| Crystal | Symmetry | Method | Remark | Hole effective mass (harmonic mean over directions) [m_0] |
|---|---|---|---|---|
| Ge5HfN8 | Pm | r²SCAN | doubtful | 1.650 |
| ordered Mg0.2Zn0.8Te | R3m | GGA-PBEsol | - | 0.214 |